Simulation summary

r2SCAN+rVV10 predicts that NaMn4AsSe3 (space group P1, triclinic) has a formation energy per atom of -0.80 eV atom⁻¹.
r2SCAN gives LuVOs2 (space group Pm-3m, cubic) a net spin moment of 0.00 μB per atom.
r2SCAN+rVV10 predicts that FeWN2 (space group P63/mmc) has a mass per unit volume of 11.44 g cm⁻³, an energy relative to the most stable decomposition products of 78 meV/atom, a cohesion energy of 6.12 eV atom⁻¹ and a DOS at the Fermi level of 0.23 per eV per atom.
r2SCAN+U gives Sr3LaCrTc3O12 (space group P1, triclinic) an energy change from FM to the most stable non-FM ordering of -240 meV per magnetic atom.